Simulation summary

Calculations on Mn7Ni9 (I4/mmm) with r²SCAN yield a shear modulus of 90 GPa and a Young's modulus of 228 GPa.